Cr2 O8 Sr3 in R3̄m / LDA / spin moment per Cr atom 0.68 Bohr magnetons
CrP4 in C2/c / optB86b-vdW / spin moment per Cr atom 0.00 Bohr magnetons